Within PBEsol, PbBi5 [P-62m] (6 GPa) is found to have a lattice parameter a of 5.933 Å, a lattice parameter c of 5.436 Å, a density ρ of 12.55 g/cc, an average nearest-neighbour interatomic distance of 3.361 Å, a shortest center-to-vertex distance in the Pb coordination polyhedron of 3.363 Å and a d_max from Pb to its first coordination shell of 3.425 Å. Within PBEsol, ordered In0.5Al0.5P [Pmc21] is found to have a lattice parameter a of 3.993 Å, a cell parameter along the b axis of 6.919 Å, a lattice parameter c of 6.571 Å, a density ρ of 3.728 g/cc and an average nearest-neighbour interatomic distance of 2.406 Å. Within PBEsol, MgSnH3 [Cmcm] (at 4 GPa) is found to have a lattice parameter a of 3.777 Å, a cell parameter along the b axis of 12.29 Å, a lattice parameter c of 4.752 Å, a density ρ of 4.398 g/cc, an average nearest-neighbour interatomic distance of 1.986 Å and a shortest center-to-vertex distance in the Sn coordination polyhedron of 2.179 Å. Within PBE, Au4In3Sn [Pmm2] (under biaxial strain of -1.5% in the (010) plane) is found to have a lattice parameter a of 3.778 Å, a cell parameter along the b axis of 4.435 Å, a lattice parameter c of 10.49 Å, a density ρ of 11.81 g/cc, an average nearest-neighbour interatomic distance of 2.809 Å and a shortest center-to-vertex distance in the Sn coordination polyhedron of 2.824 Å.